DFT results

| compound | symmetry | method | remark | result |
|---|---|---|---|---|
| cubic Mn1 Pt12 Ti3 | Im-3m | PBEsol | - | elastic modulus C44 148.8 GPa; largest atomic spin magnetic moment 4.040 Bohr magnetons; Hill-averaged Poisson ratio 0.303; isotropic aggregate V_P 4.837 km/s; polycrystalline transverse sound velocity 2.569 km/s; θ_D from the mean sound velocity 348.5 K |
| tetragonal Be2 Hg1 Te5 Zn2 | I-4m2 | PET-MAD-S 1.6+D3(BJ) (machine-learned potential) | - | elastic modulus C44 34.84 GPa; Hill-averaged Poisson ratio 0.275; isotropic aggregate V_P 3.762 km/s; polycrystalline transverse sound velocity 2.095 km/s; θ_D from the mean sound velocity 232.0 K |
| Ag5RhPt2 | P3m1 | MACE-MPA-0 (machine-learned potential) | - | elastic modulus C44 25.90 GPa; Hill-averaged Poisson ratio 0.352; isotropic aggregate V_P 3.742 km/s; polycrystalline transverse sound velocity 1.788 km/s; θ_D from the mean sound velocity 233.8 K |
| tetragonal Fe1 Ni3 Pd1 Re3 | P4mm | SevenNet-l3i5 (machine-learned potential) | - | elastic modulus C44 64.21 GPa; Hill-averaged Poisson ratio 0.395; isotropic aggregate V_P 5.192 km/s; polycrystalline transverse sound velocity 2.160 km/s; θ_D from the mean sound velocity 307.8 K |
| Mn2Zr2CSn2 | I4/mmm | SevenNet-l3i5 (machine-learned potential) | doubtful: the cell is unstable against strain in DFT | elastic modulus C44 22.05 GPa; Hill-averaged Poisson ratio 0.381; isotropic aggregate V_P 4.982 km/s; polycrystalline transverse sound velocity 2.187 km/s; θ_D from the mean sound velocity 284.9 K |
| hexagonal Si1 Ti1 Zr1 | P-62m | SevenNet-l3i5 (machine-learned potential) | - | elastic modulus C44 66.42 GPa; Hill-averaged Poisson ratio 0.342; isotropic aggregate V_P 6.078 km/s; polycrystalline transverse sound velocity 2.977 km/s; θ_D from the mean sound velocity 382.0 K |
| rhombohedral Nb1 Ni1 Ru1 Si3 | R3m | PET-OMat-S (machine-learned potential) | - | elastic modulus C44 56.23 GPa; Hill-averaged Poisson ratio 0.370; isotropic aggregate V_P 6.132 km/s; polycrystalline transverse sound velocity 2.788 km/s; θ_D from the mean sound velocity 376.7 K |
| tetragonal In1 S3 Y4 | I4/mmm | PET-OMat-S (machine-learned potential) | - | elastic modulus C44 27.94 GPa; Hill-averaged Poisson ratio 0.258; isotropic aggregate V_P 5.058 km/s; polycrystalline transverse sound velocity 2.887 km/s; θ_D from the mean sound velocity 333.3 K |